Simulation summary

Within r2SCAN+rVV10, the reaction C4H10O3P* + H2 → BuPO3H2 + H* at a full inhibitor layer of butylphosphonic acid (bound by BuPO3H2 + OH* → PC4H10O3* + H2O; 1.4 per nm²) on amorphous WO3 with 4.1 OH per nm² (a model of tungsten's native oxide) (1.46 nm² cell) (remark: one patch of a glass that a learned potential made; other bonds change too) is found to have a final-state (FS) bond length of the new H–W bond of 1.73 Å.